Calculated properties

At the r²SCAN+rVV10 level, CsRhPdSb2(0 0 1) (#119) shows a surface energy γ of 0.41 J/m2.
At the r2SCAN level, Sn5O6(3 1 1) (#15) shows a surface energy γ of 0.50 J/m2.
At the r2SCAN level, LiFeIr3Al(01-12) (#156) shows a surface energy γ of 2.43 J/m2.
According to r2SCAN, Ca3HgO2(O2)2(1 1 2) (#5) has a surface energy γ of 0.60 J/m2.
According to PBEsol, Ca3Ag8BeV16O48(0 0 1) (#1) (remark: perhaps lowered by a distortion) has a surface energy γ of 0.56 J/m2.
At the r2SCAN level, Fe3Pd4(1 1 1) (#12) shows a surface energy γ of 1.79 J/m2.
According to PBEsol, KLaTa2O7(1 1 0) (#91) has a surface energy γ of 0.96 J/m2.
At the r2SCAN level, the (10-2) surface of NbCu2Au15In2 (Pm) shows a surface energy γ of 0.87 J/m2.
At the r²SCAN+rVV10 level, CuInTiS3(0 1 0) (#63) (different surface termination) shows a surface energy γ of 0.37 J/m2.
According to r2SCAN, Sc3Ni(1 1 0) (#62) (NM calculation) has a surface energy γ of 1.49 J/m2.
According to r²SCAN+U, MnGa2O4(10-11) (#148) has a surface energy γ of 1.12 J/m2.
According to r²SCAN+rVV10, Au2SiS3(0 1 0) (#2) has a surface energy γ of 0.44 J/m2.